First-principles data

Q: What does HSE06 ΔSCF on r2SCAN+rVV10 geometries give for an O atom (bonded to 2 H, and to Hf of the surface; donating an H bond to O) of intact adsorbed H2O on amorphous HfO2 with a surface OH density of 6.7 nm⁻² (at a coverage of 0.84/nm²) (remark: its lab check passed, but had no case like this; one small patch, and a learned potential made the glass)?
A: The O 1s core ionization energy (relative to the vacuum level of the surface with no adsorbate, calibrated using one experimental peak) is 537.89 eV and the oxygen 1s core-electron binding energy shift (ΔCEBE) from the same level in the substrate is 3.54 eV.

Q: What does PBEsol ΔSCF on r2SCAN+rVV10 geometries give for a surface O atom (bonded to H and 2 Al, and to Zr of the adsorbate; donating 2 H bonds to O; level with the adsorbate-free surface's top heavy atom; one of 3 alike) beside intact adsorbed ZrI4 on hydroxylated (0001) surface of α-Al2O3 with a bridging OH density of 15.3 nm⁻² (at a coverage of 0.73/nm²) (remark: its lab check passed, but had no case like this)?
A: The O 1s core ionization energy (relative to the vacuum level of the surface with no adsorbate, calibrated using one experimental peak) is 536.03 eV and the oxygen 1s core-electron binding energy shift (ΔCEBE) from the same level in the substrate is 1.69 eV.